Fm-3m SnF3(111) on Fm-3m Mg2Si(111) by r2SCAN+rVV10 with HSE06 band edges => valence band offset E_v(SnF3) − E_v(Mg2Si) -3.43 eV, conduction band offset E_c(SnF3) − E_c(Mg2Si) 0.00 eV